Crystal & System & Method & Remark & Result \\
\hline
H-terminated Si(001)-(2×1) under +1.5% in-plane strain & reaction H* + H* → H2(g) (recombinative desorption; both atoms leave one Si atom) with both atoms from the first of two neighbouring top atoms that aren't dimerised (SiH-H and SiH-H), surface cell area 2.44 nm² & ωB97M-V//r2SCAN+rVV10 & r2SCAN+rVV10 missed its lab check on barriers & activation barrier (largest rise from a minimum to a saddle) 2.05 eV; reverse barrier (largest rise from a minimum to a saddle) 0.01 eV \\
(2×1)-reconstructed Si₀.₅Ge₀.₅(100) surface with each dimer atom terminated by one fluorine atom & etch step F2(g) → F (on a further Ge and a further Si) + F (on the site's neighbour Si), with the surface's Ge-Si parted (the first reaction of F2 near the Ge-Si dimer bond of (*Ge)(*Si)(*SiF)GeF), at a site with one Ge that starts bonded to F at 1.75, Si at 2.40, Si at 2.47 and Ge at 2.44 Å, 1.22 nm² cell & RPBE//r2SCAN+rVV10 & r2SCAN+rVV10 missed its lab check on barriers; another bond may react more easily; one random arrangement of the alloy; the saddle may be that of another motion & activation barrier (from the adsorbed state) -0.06 eV; transition-state energy (relative to the separated reactants) 0.13 eV; reverse barrier 5.89 eV; overall barrier (largest rise from any state to a later one) 0.19 eV \\
β-Si₃N₄(0001) slab capped with 6.0 NH₂/nm² and 6.0 NH/nm² & etch step (*N)SiF3 + FNO(g) → *N(NO) + SiF4(g) (FNO breaking the last Si-N back bond; once the site has reacted with 2 HF), 1.50 nm² supercell & HSE06-D3(BJ)//r2SCAN+rVV10 with a ωB97M-V cluster correction & r2SCAN+rVV10 missed its lab check on barriers; a lower path may exist & activation barrier (from the adsorbed state) 0.53 eV; transition-state energy (relative to the separated reactants) 0.18 eV; reverse barrier (from an intermediate) 1.74 eV \\
hydroxylated α-Al₂O₃(0001), with 15.3 bridging OH per nm² & reaction O-H* + Si(OMe)4 → O-Si(OMe)3* + MeOH (first ligand exchange), 1.37 nm² surface cell & r2SCAN+rVV10 & this method missed its lab check on barriers & activation barrier (from the adsorbed state) 0.74 eV; transition-state energy (relative to the separated reactants) -0.14 eV; reverse barrier (from the adsorbed products) 1.10 eV; overall barrier (largest rise from any state to a later one, desorption included) 0.75 eV \\
α-AlF₃(011̄2) at the hexacoordinated surface site & ligand transfer F* + SnCl4 → Cl* + SnFCl3, which hands Cl to a top Al atom (originally bonded to 6 F), surface unit cell of 1.92 nm² & ωB97M-V//r2SCAN+rVV10 & r2SCAN+rVV10 missed its lab check on barriers; a higher saddle may lie on the way; a lower path may exist; the saddle may be that of another motion & activation barrier (from the adsorbed state) 1.21 eV; transition-state energy (relative to the separated reactants) -0.16 eV; reverse barrier (from the adsorbed products) 1.16 eV; overall barrier (largest rise from any state to a later one, desorption included) 2.04 eV \\
otherwise clean GaAs(110), strained by +3.0% in its plane & reaction CH3* + H* → CH4(g) (recombinative desorption) at two bonded surface atoms (Ga-CH3 and As-H), 1.44 nm² cell & RPBE//r2SCAN+rVV10 & r2SCAN+rVV10 missed its lab check on barriers; a higher saddle may lie on the way & activation barrier 1.53 eV; reverse barrier (from the adsorbed products) 2.01 eV \\
α-cristobalite SiO2(101) with 4.9 single silanols per nm² & reaction O-WF5* + iPrOH → O-WF4(OiPr)* + HF (co-reactant's ligand exchange; following O-H* + WF6 → O-WF5* + HF; the grafted W is bonded to one O of the surface), 1.63 nm² cell & r2SCAN+rVV10 & this method missed its lab check on barriers & activation barrier (from the adsorbed state) 0.93 eV; transition-state energy (relative to the separated reactants) -0.02 eV; reverse barrier (from the adsorbed products) 0.63 eV \\
amorphous Ta₂O₅ with a surface OH density of 4.7 nm⁻² & etch step HF(g) → F (on 1 Ta) + H (on 1 OH) (HF splitting its H-F bond, starting over Ta and O), 1.27 nm² supercell & HSE06-D3(BJ)//r2SCAN+rVV10 & not checked against measurements; one patch of a glass that a learned potential made; the surface is metastable, as it has a lower form & activation barrier (from the adsorbed state) 0.54 eV; transition-state energy (relative to the separated reactants) -0.41 eV; reverse barrier 0.17 eV \\
clean Cu(111) & reaction O2 → O* + O* (dissociative adsorption), surface cell area 0.88 nm² & rev-vdW-DF2//r2SCAN+rVV10 & r2SCAN+rVV10 missed its lab check on barriers & activation barrier (from the adsorbed state) 0.11 eV; transition-state energy (relative to the separated reactants) -0.81 eV; reverse barrier 2.17 eV \\
GaN(112̄0) slab, otherwise clean & reaction NH3(g) + Cl* → NH2* + HCl(g) (exchange with a surface group; the molecule's H atom bonds to the surface group's Cl atom, and the rest of the molecule stays on the surface) at a surface Ga atom, an adjacent N capped with H, A_cell = 1.14 nm² & HSE06-D3(BJ)//r2SCAN+rVV10 & not checked against measurements; no saddle was found; the barrier may be largely the molecule's release from another site & activation barrier (from the adsorbed state) 2.96 eV \\
H-terminated 4H-SiC(0001) & reaction Cl(g) + H* → HCl(g) (abstraction by a radical) at a surface Si atom, 0.98 nm² surface cell & r2SCAN+rVV10 & this method missed its lab check on barriers; no saddle was found & activation barrier (from the start of the path) 0.00 eV; overall barrier (largest rise from any state to a later one, desorption included) 0.27 eV \\
hydroxylated monoclinic-phase ZrO₂(1̄11) at 4.5 bridging OH per nm² & reaction O-H* + Si2Cl6 → O-Si(SiCl3)Cl2* + HCl (first ligand exchange; SiCl3 = trichlorosilyl), 1.33 nm² surface cell & RPBE//r2SCAN+rVV10 & r2SCAN+rVV10 missed its lab check on barriers; a higher saddle may lie on the way; the saddle covers only part of the step & activation barrier (from the adsorbed state) 0.95 eV; transition-state energy (relative to the separated reactants) 0.69 eV; overall barrier (largest rise from any state to a later one, desorption included) 0.95 eV \\
Ge(110) covered by 1 ML H (one per top Ge atom) & etch step Br2(g) → Br (held as an anion, near the surface but with no covalent bond to it) + Br (on the site's own Ge and its neighbour Ge), with the surface's Ge-Ge parted (the first reaction of Br2 near the Ge-Ge back bond of (*Ge)(*GeH)2GeBr), surface unit cell of 1.36 nm² & r2SCAN+rVV10 & this method missed its lab check on barriers; a lower path may exist; another bond may react more easily & activation barrier (from the adsorbed state) 0.77 eV; transition-state energy (relative to the separated reactants) 0.38 eV; reverse barrier 0.21 eV; overall barrier (largest rise from any state to a later one) 0.77 eV \\
unpassivated AlN(101̄0) surface & etch step *AlCl + HCl(g) → *AlCl-Cl + H (on 1 N), where Cl is shared with Al (HCl splitting its H-Cl bond; once the site has reacted with 1 HCl), 0.93 nm² supercell & RPBE//r2SCAN+rVV10 & not checked against measurements; a barrierless path may exist; a higher saddle may lie on the way; the molecule first splits at other atoms; the saddle covers only a later part of the step & activation barrier (from the start of the path) 0.31 eV; transition-state energy (relative to the separated reactants) -2.25 eV \\
bare (110) facet of GaP & etch step (*Cl)(*PCl)GaCl2 → the surface without it + GaCl3(g) (GaCl3 leaving; once the site has reacted with 3 Cl2), surface unit cell of 1.25 nm² & RPBE//r2SCAN+rVV10 & not checked against measurements; no saddle was found & activation barrier -0.10 eV; overall barrier (largest rise from any state to a later one, desorption included) 0.00 eV \\
bare Al(111) & reaction Ti(NMe2)3* → Ti(NMe2)2* + NMe2* (further dissociation; following Ti(NMe2)4 → Ti(NMe2)3* + NMe2*; the grafted Ti is bonded to three Al of the surface), 1.10 nm² cell & RPBE//r2SCAN+rVV10 & not checked against measurements; a structure isn't fully relaxed & activation barrier 0.70 eV; reverse barrier 0.01 eV \\
bare InP(110) & etch step HF(g) → F (on 1 In) + H (on 1 P) (HF splitting its H-F bond, starting over In and P), 1.47 nm² cell & RPBE//r2SCAN+rVV10 & not checked against measurements & activation barrier (from the adsorbed state) 0.26 eV; transition-state energy (relative to the separated reactants) -0.06 eV; reverse barrier 0.36 eV \\
amorphous phase of SrTiO₃ & reaction Ti-O + H2 → Ti-H + H-O of one molecule with one Ti-O bond, at one 1.84 Å bond picked for a low product, with the attacked Ti bonded to 5 O, and the leaving O to 1 Ti and 4 Sr at angles of 89°, 95°, 105° and 159° to the bond & rev-vdW-DF2 on r2SCAN+rVV10 geometries & barely checked against measurements; a learned potential made the glass; other bonds change too; probably about 0.2 eV too low, to judge by coupled cluster on molecules; the search is unsure in glasses with a metal; reducing the cations instead may be far more favourable; includes the molecule's move from another atom, where it may react more easily; the attacked bond doesn't fully break & activation barrier (from the molecule's lowest state beside the bond) 0.92 eV \\
clean InN(0001) surface with indium adatoms in a (2×2) arrangement & reaction SiH2Cl2(g) → SiH2Cl* + Cl* (dissociative adsorption; SiH2Cl goes to the In adatom and Cl to the In rest atom) at an adatom and the nearest rest atom (bare In and bare In), surface cell area 1.30 nm² & RPBE//r2SCAN+rVV10 & r2SCAN+rVV10 missed its lab check on barriers; a lower path may exist; the path was followed in a higher electronic state & activation barrier (from the adsorbed state) 0.63 eV; overall barrier (largest rise from any state to a later one) 0.88 eV \\
otherwise uncovered (110) surface of AlSb & reaction H* + H* → H2(g) (recombinative desorption) at two bonded surface atoms (Al-H and Sb-H), surface cell area 1.61 nm² & ωB97M-V//r2SCAN+rVV10 & r2SCAN+rVV10 missed its lab check on barriers & activation barrier 1.28 eV; reverse barrier (from the adsorbed products) 1.22 eV \\
clean Si(001)-2×1, strained by +1.5% in its plane & reaction C (second layer) + Si (top layer) → C (top layer) + Si (second layer) (direct exchange between the top two layers; the two bonded atoms swap places directly, with no adatom or vacancy to help), 2.44 nm² cell & rev-vdW-DF2//r2SCAN+rVV10 & not checked against measurements; the reference surface relaxed to a lower form & activation barrier 1.54 eV \\
clean Pt(111) & reaction Ta(NMe2)5 → Ta(NMe2)4* + NMe2* (dissociative adsorption), surface cell area 1.07 nm² & r2SCAN+rVV10 & this method missed its lab check on barriers; a higher saddle may lie on the way; crowded by its periodic images; its electronic state is in doubt; the saddle covers only a later part of the step; the saddle may be that of another motion & activation barrier (from an intermediate) 0.06 eV; transition-state energy (relative to the separated reactants) -2.21 eV; overall barrier (largest rise from any state to a later one) 0.06 eV \\
hydroxylated bixbyite In₂O₃(111), OH_br density = 3.4 nm⁻² (br = bridging) & reaction O-H* + O-In(acac)2* → (O)2In(acac)* + Hacac (later ligand exchange; following O-H* + In(acac)3 → O-In(acac)2* + Hacac; the grafted In is bonded to one O and one OH of the surface), surface cell area 1.78 nm² & rev-vdW-DF2//r2SCAN+rVV10 & r2SCAN+rVV10 missed its lab check on barriers; a higher saddle may lie on the way; may be largely strain & activation barrier 1.96 eV; reverse barrier (from the adsorbed products) 0.56 eV; overall barrier (largest rise from any state to a later one, desorption included) 2.17 eV \\
Ru(101̄0) with 4.4 F/nm² on the terrace & etch step *RuO + *F → RuOF(g) (the Ru is an adatom, and takes F from the terrace), surface unit cell of 0.92 nm² & RPBE//r2SCAN+rVV10 & not checked against measurements; its electronic state is in doubt; r2SCAN+rVV10's magnetism here may be an artefact; the saddle may be that of another motion & activation barrier 0.04 eV; reverse barrier (from the adsorbed products) -0.06 eV \\
hydroxylated monoclinic HfO2(-111), with 2.3 terminal OH and 2.3 bridging OH per nm² & reaction O-H* + SiMeCl3 → O-SiMeCl2* + HCl (first ligand exchange), 1.31 nm² cell & rev-vdW-DF2//r2SCAN+rVV10 & r2SCAN+rVV10 missed its lab check on barriers; a lower path may exist & activation barrier (from the start of the path) 0.56 eV; transition-state energy (relative to the separated reactants) -0.15 eV; reverse barrier (from an intermediate) 1.31 eV; overall barrier (largest rise from any state to a later one, desorption included) 0.67 eV \\
amorphous TiSi2O6 & reaction Si-O + H2O → Si-OH + H-O of one molecule with one Si-O bond, at one 1.64 Å bond picked for a low product, with the attacked Si bonded to 4 O, and the leaving O to 1 Si and 1 Ti at an angle of 140° to the bond & rev-vdW-DF2 on r2SCAN+rVV10 geometries & barely checked against measurements; a learned potential made the glass; other bonds change too; probably about 0.2 eV too low, to judge by coupled cluster on molecules; the search is unsure in glasses with a metal; includes the molecule's move from another atom, where it may react more easily & activation barrier (from the molecule's lowest state beside the bond) 1.17 eV \\
fluorinated wurtzite ZnO(10-10), with 11.9 F per nm² & ligand transfer F* + Sn(acac)2 → acac* + SnF(acac), which hands acac to a top Zn atom (originally bonded to 4 F and 1 O), 1.34 nm² cell & rev-vdW-DF2//r2SCAN+rVV10 & r2SCAN+rVV10 missed its lab check on barriers; a higher saddle may lie on the way; a lower path may exist; the barrier may be largely the molecule's release from another site; the saddle may be that of another motion; the surface is metastable, as it has a lower form & activation barrier (from the adsorbed state) 0.56 eV \\
bare NiO(100) & ligand transfer O* + SOCl2 → O-SOCl* + Cl*, which hands Cl to a top Ni atom (originally bonded to 5 O), 1.38 nm² cell & RPBE//r2SCAN+rVV10 & not checked against measurements; a higher saddle may lie on the way; a surface atom is also pulled from its site; the saddle covers only a later part of the step; the saddle may be that of another motion & activation barrier (from the adsorbed state) 0.56 eV \\
otherwise H-terminated diamond (110) surface & reaction H(g) + NH2* → NH* + H2(g) (abstraction by a radical) at a surface C atom, H adsorbed on a neighbouring C atom, 1.07 nm² slab cell & HSE06-D3(BJ)//r2SCAN+rVV10 with a ωB97M-V cluster correction & r2SCAN+rVV10 missed its lab check on barriers & activation barrier (from the adsorbed state) 0.25 eV; transition-state energy (relative to the separated reactants) 0.31 eV; reverse barrier (from the adsorbed products) 0.70 eV; overall barrier (largest rise from any state to a later one, desorption included) 0.31 eV \\
amorphous phase of HfAl₂O₅ & reaction Hf-O + NH3 → Hf-NH2 + H-O of one molecule with one Hf-O bond, at one representative 2.12 Å Hf–O bond, attacked Hf coordinated by 6 O, leaving O by 2 Al and 1 Hf at 117° and 132° to that bond & rev-vdW-DF2 on r2SCAN+rVV10 geometries & barely checked against measurements; a learned potential made the glass; other bonds change too; probably about 0.2 eV too low, to judge by coupled cluster on molecules; the search is unsure in glasses with a metal; includes the molecule's move from another atom, where it may react more easily; the attacked bond doesn't fully break & activation barrier (from the molecule's lowest state beside the bond) 2.10 eV \\
a-Si₂N₂O (1.7 NH₂ nm⁻², 3.4 OH nm⁻², 3.4 NH nm⁻²) & etch step (*N)(*O)2Si(NH2) + HF(g) → (*O)2SiF(NH2) + *NH (HF breaking the Si-N back bond, with a neighbouring group of the surface as the proton's relay), central Si with r(Si–O) = 1.63, 1.64 Å and r(Si–N) = 1.71, 1.72 Å before reaction, scissile bond 1.72 Å, A_cell = 1.18 nm² & rev-vdW-DF2//r2SCAN+rVV10 & r2SCAN+rVV10 missed its lab check on barriers; its edge-sharing tetrahedra may be unusually reactive; one patch of a glass that a learned potential made; one site of one small amorphous model; the saddle covers only part of the step; the surface is metastable, as it has a lower form & activation barrier (from the adsorbed state) 0.60 eV; transition-state energy (relative to the separated reactants) -0.34 eV; reverse barrier (from an intermediate) 0.30 eV \\
clean GaSb(110) surface & reaction PH2C(CH3)3(g) → PHC(CH3)3* + H* (dissociative adsorption; PHC(CH3)3 goes to the Ga atom and H to the Sb atom) at two bonded surface atoms (bare Ga and bare Sb), surface cell area 1.58 nm² & RPBE//r2SCAN+rVV10 & r2SCAN+rVV10 missed its lab check on barriers & activation barrier (from the adsorbed state) 1.50 eV; transition-state energy (relative to the separated reactants) 1.28 eV; reverse barrier 0.67 eV \\